Simulation summary

## adsorbed MoO2I2 on Mo(110) with preadsorbed CO at 10.7 per nm², in-plane cell area 1.12 nm²
r2SCAN+rVV10//rev-vdW-DF2 results
remark: the same calculation in rev-vdW-DF2 missed its lab check on clean surfaces; the layer rearranges into a higher form than its reference, and a lower one may exist
adsorption energy (negative if bound): -2.41 eV

## H2 adsorbed on Ru(0001) precovered with 3.1 Me-amd per nm², 1.59 nm² cell, Me-amd: N,N'-dimethylacetamidinate
RPBE//rev-vdW-DF2 results
remark: the same calculation in rev-vdW-DF2 missed its lab check on clean surfaces; an adsorbed state may be short-lived
adsorption energy (negative if bound): 0.04 eV

## Al(CH3CH(CH2)CH3)2(dmap) adsorbed on Al-terminated NiAl(100), dmap: 1-dimethylamino-2-propoxide
optB88-vdW//rev-vdW-DF2 results
remark: the same calculation in rev-vdW-DF2 missed its lab check
adsorption energy (negative if bound): -2.82 eV
formation energy (against Al(s), CH4(g), H2O(g), NH3(g) and H2(g)): 4.91 eV

## HI on F-precovered Ir(111) (13.6 F/nm²), in-plane cell area 1.03 nm²
r2SCAN+rVV10//rev-vdW-DF2 results
remark: the same calculation in rev-vdW-DF2 missed its lab check on clean surfaces; an adsorbed state may be short-lived
adsorption energy (negative if bound): -1.82 eV

## adsorbed (CH3)3CNH2 on Rh(111) with preadsorbed CO at 7.9 per nm², in-plane cell area 1.01 nm²
rev-vdW-DF2 results
remark: this method missed its lab check on clean surfaces
adsorption energy (negative if bound): -1.74 eV
change in adsorption energy from the clean surface (positive if weaker): -0.30 eV